Computed values

| Compound | Case | Functional | Remark | Result |
|---|---|---|---|---|
| amorphous SiO2 with 4.1 OH per nm² | reaction [C6H5O3P]H* + Ru(EtCp)2 → [C6H5O3P]Ru(EtCp)* + EtCpH (Ru(EtCp)2 = bis(ethylcyclopentadienyl)ruthenium) at a full inhibitor layer of phenylphosphonic acid (bound by PhPO3H2 + OH* → PC6H6O3* + H2O; 3.4 per nm²), 1.45 nm² cell | HSE06-D3(BJ)//r2SCAN+rVV10 | not checked against measurements; one patch of a glass that a learned potential made; the slab has a lower form | reaction energy (from the separated reactants to the adsorbed products) 0.68 eV; reaction energy (from the separated reactants to the separated products) 1.33 eV |
| amorphous HfO2 with 6.7×10¹⁴ OH/cm² | reaction O-H* + Hf(NEtMe)4 → O-Hf(NEtMe)3* + HNEtMe (Hf(NEtMe)4 = tetrakis(ethylmethylamido)hafnium), 1.19 nm² supercell, gas pressure 10 Pa | transition-state theory on HSE06-D3(BJ)//r2SCAN+rVV10 | r2SCAN+rVV10 missed its lab check on sticking probabilities; an upper limit; crowded by its periodic images; includes a rearrangement of the surface; one patch of a glass that a learned potential made | log10 of the net rate per site in s⁻¹, ignoring competing reactions (150 °C) 4.1; log10 of the net rate per site in s⁻¹, ignoring competing reactions (250 °C) 4.1; log10 of the net rate per site in s⁻¹, ignoring competing reactions (350 °C) 4.0; log10 of the net rate per site in s⁻¹, ignoring competing reactions (450 °C) 4.0 |
| Cu(111) (clean surface) | reaction Ru(dmpd)2 → Ru(dmpd)* + dmpd* (Ru(dmpd)2 = bis(2,4-dimethylpentadienyl)ruthenium), 1.48 nm² supercell, gas pressure 10 Pa | transition-state theory on r2SCAN+rVV10 | this method missed its lab check on sticking probabilities; crowded by its periodic images; from a constrained structure, not a true saddle; the product can fall back, so it assumes a further step that takes 1 s; with estimated vibrations | log10 of the net rate per site in s⁻¹, ignoring competing reactions (150 °C) -3.9; log10 of the net rate per site in s⁻¹, ignoring competing reactions (250 °C) -2.9; log10 of the net rate per site in s⁻¹, ignoring competing reactions (350 °C) -3.0; log10 of the net rate per site in s⁻¹, ignoring competing reactions (450 °C) -4.3 |
| clean TiN (100) facet | reaction GaCl3 → GaCl2* + Cl* at a full inhibitor layer of aniline (bound by aniline → C6H6N* + ½ H2; 4.5 per nm²), less one molecule per cell,, 1.78 nm² supercell, gas pressure 10 Pa | transition-state theory on rev-vdW-DF2//r2SCAN+rVV10 | not checked against measurements; from a constrained structure, not a true saddle; no saddle was found; with estimated vibrations | log10 of the net rate per site in s⁻¹, ignoring competing reactions (150 °C) 4.3; log10 of the net rate per site in s⁻¹, ignoring competing reactions (250 °C) 4.2; log10 of the net rate per site in s⁻¹, ignoring competing reactions (350 °C) 4.2 |
| W(110) (clean surface) | reaction Ta(NtBu)(NMe2)3 → C10H26N4Ta* + H* (by C-H scission; Ta(NtBu)(NMe2)3 = (tert-butylimido)tris(dimethylamido)tantalum) at a full inhibitor layer of aniline (bound by aniline → C6H6N* + ½ H2; 2.7 per nm²), 1.48 nm² supercell, gas pressure 10 Pa | transition-state theory on rev-vdW-DF2//r2SCAN+rVV10 | not checked against measurements; a product has no bond to the surface, and might desorb; an unconfirmed saddle; the inhibitors move aside, over an unknown barrier; with estimated vibrations | log10 of the reverse rate constant in s⁻¹ (250 °C) 8.7 |
| Ru(0001) (clean surface) | reaction RuO4 → RuO3* + O* at a full inhibitor layer of (dimethylamino)dimethyl(octyl)silane (bound by SiMe2(nOct)(NMe2) → SiC12H28N* + ½ H2; 1.9 per nm²), 1.57 nm² supercell, gas pressure 10 Pa | transition-state theory on optB88-vdW//r2SCAN+rVV10 | not checked against measurements; an unconfirmed saddle; its electronic state is in doubt; the adsorbed precursor is ionized, so this holds only at about one per cell; with estimated vibrations | log10 of the net rate per site in s⁻¹, ignoring competing reactions (150 °C) 4.3; log10 of the net rate per site in s⁻¹, ignoring competing reactions (250 °C) 4.3; log10 of the net rate per site in s⁻¹, ignoring competing reactions (350 °C) 4.2 |